formula, space group, system, functional, remark, work function change relative to the clean surface [eV]
copper (Cu), Fm-3m, "gallium impurity atom on the (111) facet, Ga adatom at an hcp hollow site on the terrace, unreconstructed vicinal (557) surface, A-type steps, terrace width 12.4 Å, one Ga per 7.6 Å of step length", PBEsol, converged only to about 0.04 eV, -0.23
Co, Fm-3m, "solute Si on the (111) surface, unreconstructed, with the B step (close-packed, with a triangular microfacet), on the vicinal (332) surface with terraces 11.3 Å wide, one Si per 7.3 Å of step, with Si as an adatom on the terrace, in an hcp hollow", PBEsol, converged only to about 0.04 eV, -0.09